Simulation summary

[r²SCAN] AuAl2 [Fm-3m], vacancy-mediated migration of Sb, substitutional on the Al site, paired with V_Al (remark: not checked against measurements): solute-vacancy binding energy (positive if they attract) = 0.51 eV
[optB86b-vdW on r2SCAN geometries] HfC [Fm-3m], vacancy-mediated migration of Os, substitutional on the Hf site, paired with V_Hf (remark: not checked against measurements): solute-vacancy binding energy (positive if they attract) = 1.37 eV